DFT results

[Ag(SO4)(OH)]²⁻ anion in water, linear, singlet, ligand bound by 1 sulfuryl O; ligand, in any protonation state: sulfate; B3LYP-D4/C-PCM with no outer waters; Ag–sulfuryl O bond length 2.120 Å; bond distance between silver and the hydroxyl oxygen 2.079 Å